Simulation summary

compound & symmetry & case & functional & result \\
\hline
SrSnTeO$_6$ & P312, trigonal & N incorporated on the O sublattice & r2SCAN with HSE06 band edges & (+/0) charge transition level above the VBM 1.22 eV; (+/0) charge transition level below the CBM 3.38 eV; (0/−) charge transition level above the VBM 3.03 eV; (0/−) charge transition level below the CBM 1.56 eV \\
Ba$_3$(BO$_3$)P & P6$_3$/mmc, hexagonal & vacant Ba site, crystallographic site 4f, x/a = 1/3, y/b = 2/3, z/c = 0.6 & DD-RSH-CAM & (−/2−) charge transition level above the VBM 0.60 eV; (−/2−) charge transition level below the CBM 2.28 eV \\